{"formula": "Hg2Al", "sg": "P21/m", "xc": "PBEsol", "ρ [g/cm3]": 11.20, "average nearest-neighbor distance [Å]": 2.878, "unit-cell edge length a [Å]": 4.768, "cell length b [Å]": 3.026, "c lattice constant [Å]": 9.107, "lattice parameter β (conventional cell) [deg]": 104.9}
{"formula": "TiIrP", "sg": "F-43m", "xc": "r2SCAN", "ρ [g/cm3]": 9.352, "average nearest-neighbor distance [Å]": 2.500, "unit-cell edge length a [Å]": 5.774, "mean distance between the phosphorus site and the 4 closest atoms [Å]": 2.500}
{"formula": "bcc SF6", "sg": "Im-3m", "case": "at 4 GPa", "xc": "HSE06+D3", "ρ [g/cm3]": 2.986, "average nearest-neighbor distance [Å]": 1.556, "shortest S–neighbor distance in the first coordination shell [Å]": 1.556, "maximum distance from S to its first-shell neighbors [Å]": 1.556, "lab value": "SF6 (phase not stated) at ambient pressure: density = 2.51 g/cm³ (solid)"}
{"formula": "CdV2Te4", "sg": "C2/m", "xc": "r2SCAN", "ρ [g/cm3]": 6.449, "average nearest-neighbor distance [Å]": 2.776, "unit-cell edge length a [Å]": 15.05, "cell length b [Å]": 4.034, "c lattice constant [Å]": 6.768, "lattice parameter β (conventional cell) [deg]": 114.7}
{"formula": "YZn3Al2", "sg": "P6/mmm", "xc": "r2SCAN", "ρ [g/cm3]": 5.422, "average nearest-neighbor distance [Å]": 2.683, "unit-cell edge length a [Å]": 5.350, "c lattice constant [Å]": 4.188, "mean distance between the zinc site and the 8 closest atoms [Å]": 2.639}
{"formula": "Ni9CuAg2", "sg": "C2/m", "xc": "r2SCAN", "ρ [g/cm3]": 9.500, "average nearest-neighbor distance [Å]": 2.461, "unit-cell edge length a [Å]": 4.428, "cell length b [Å]": 7.668, "c lattice constant [Å]": 8.445, "lattice parameter β (conventional cell) [deg]": 100.1}
{"formula": "HgBe3S2Te2", "sg": "Cm", "xc": "PBEsol", "ρ [g/cm3]": 5.495, "average nearest-neighbor distance [Å]": 2.328, "unit-cell edge length a [Å]": 31.92, "cell length b [Å]": 3.518, "c lattice constant [Å]": 5.913, "lattice parameter β (conventional cell) [deg]": 95.27}
{"formula": "CaCu2SiO4", "sg": "I-42m", "xc": "r2SCAN", "ρ [g/cm3]": 4.628, "average nearest-neighbor distance [Å]": 1.836, "unit-cell edge length a [Å]": 5.048, "mean distance between the oxygen site and the 3 closest atoms [Å]": 1.912}
{"formula": "Au4CuSn3", "sg": "Pmm2", "xc": "r2SCAN", "ρ [g/cm3]": 11.73, "average nearest-neighbor distance [Å]": 2.753, "unit-cell edge length a [Å]": 4.303, "c lattice constant [Å]": 6.947, "mean distance between the copper site and the 6 closest atoms [Å]": 2.724}
{"formula": "TiNbIn", "sg": "I4mm", "xc": "r2SCAN", "ρ [g/cm3]": 7.527, "average nearest-neighbor distance [Å]": 2.855, "unit-cell edge length a [Å]": 3.437, "c lattice constant [Å]": 9.548, "mean distance between the titanium site and the 14 closest atoms [Å]": 3.089}
{"formula": "MgIrP", "sg": "P-6m2", "xc": "r2SCAN", "ρ [g/cm3]": 8.187, "average nearest-neighbor distance [Å]": 2.482, "unit-cell edge length a [Å]": 3.891, "c lattice constant [Å]": 3.828, "mean distance between the iridium site and the 3 closest atoms [Å]": 2.247}
{"formula": "Ge2S3", "sg": "C2/m", "xc": "r²SCAN+rVV10", "ρ [g/cm3]": 4.170, "average nearest-neighbor distance [Å]": 2.459, "unit-cell edge length a [Å]": 6.154, "cell length b [Å]": 3.553, "c lattice constant [Å]": 9.027, "lattice parameter β (conventional cell) [deg]": 103.1}